Computed values

r²SCAN run on a random hcp Ru0.833W0.167 alloy finished: average Bader charge on W = 0.76 e, average Bader charge on Ru = -0.15 e